Computed values

Calculations on MgRh₂ (space group Fd3̄m, No. 227) with vdW-DF-cx (remark: doubtful: it includes the strain energy of another functional's geometry) yield a formation enthalpy of -0.20 eV atom⁻¹.
Calculations on TaNbSiGe (space group Pmm2, No. 25) with r²SCAN-L yield a formation enthalpy of -0.18 eV atom⁻¹.
Calculations on KZrF₅ (space group Immm, No. 71) with SG4 (remark: doubtful: it includes the strain energy of another functional's geometry) yield a formation enthalpy of -3.45 eV atom⁻¹.
Calculations on Rh₄CuAl₅ (space group P6̄m2, No. 187) with HSE06 yield a formation enthalpy of -0.81 eV atom⁻¹.
With OFR2, we obtain for VRuAgAu (space group Pmmm, No. 47) (remark: doubtful) a formation enthalpy of 0.17 eV atom⁻¹.
With PET-MAD-S 1.6+D3(BJ) (machine-learned potential), we obtain for MgAl₂Se₄ (space group P4̄2m, No. 111) a formation enthalpy of -1.14 eV atom⁻¹.
With LDA, we obtain for PbTiTeO₆ (space group P312, No. 149) (remark: doubtful: it includes the strain energy of another functional's geometry) a formation enthalpy of -2.11 eV atom⁻¹.
Calculations on Al₄NP₃ (space group Amm2, No. 38) with r²SCAN+rVV10 yield a formation enthalpy of -0.73 eV atom⁻¹.
Calculations on ZnTiTeO₆ (space group P312, No. 149) with r2SCAN yield a formation enthalpy of -1.90 eV atom⁻¹.
Calculations on W₂IrRh (space group P4/mmm, No. 123) with LDA yield a formation enthalpy of -0.25 eV atom⁻¹.
Calculations on LaAgMgIn4 (space group P4/mmm) with WC yield a formation enthalpy of -0.29 eV atom⁻¹.
With RPA@PBEsol, we obtain for MnRhCoSi (space group F-43m) (remark: doubtful: it includes the strain energy of another functional's geometry) a formation enthalpy of -0.50 eV atom⁻¹.